DFT results

According to HSE06 on r2SCAN geometries, an O atom (bonded to 2 In and 1 Ga at 1.80 to 2.10 Å) in amorphous InGaZnO4 (defect-free, quenched sample 5) (remark: such values missed their lab check; a learned potential made the glass) has a quadrupole coupling C_Q of ¹⁷O of 5.43 MHz.